Computed values

- freestanding (010)-oriented monoclinic ZrO2 (P21/c) thin film with a thickness of 6 cation layers, 2x1 slab supercell without adsorbates: r2SCAN+rVV10 (remark: not checked against measurements; the k-mesh can miss a band edge) ionization energy averaged over both surfaces 8.17 eV, mean electron affinity of the two faces 4.15 eV, calculated energy band gap (counting any surface states) 4.01 eV